Calculated properties

| Formula | System | Functional | Remark | Net Co growth per cycle (100 °C) [atoms/nm²] | Net Si growth per cycle (100 °C) [atoms/nm²] | Net Co growth per cycle (300 °C) [atoms/nm²] | Net Si growth per cycle (300 °C) [atoms/nm²] |
|---|---|---|---|---|---|---|---|
| thermal ALD of CoSi2 on Co/Si-terminated CoSi2(110) from Co(Me-amd)2, then SiHCl3, then H2 | doses: 10 Pa for 2 s then 100 Pa for 10 s then 100 Pa for 10 s, with 5 s purges, Me-amd: N,N'-dimethylacetamidinate | a mean-field microkinetic model on RPBE//rev-vdW-DF2 (worse than guessing on published processes) | this model missed its lab check; the model has no sink for the precursor's carbon, so any that stays limits growth; no growth of CoSi2; that may be false, as this functional puts deposition too far uphill | 0.00 | 0.00 | -0.0068 | -0.014 |